Calculated properties

Calculations on a surface Hf atom (bonded to 6 O, and to F of the adsorbate; 3.3 Å below the adsorbate-free surface's top heavy atom) beside intact adsorbed SF4 on amorphous HfO2 with 6.7 OH per nm² (coverage 0.84 per nm²) with r2SCAN on r2SCAN+rVV10 geometries (remark: one small patch, and a learned potential made the glass) yield a Q_Bader of Hf (ground state) of 2.64 e and a Bader charge of Hf with the core hole (hole charge included) of 2.79 e.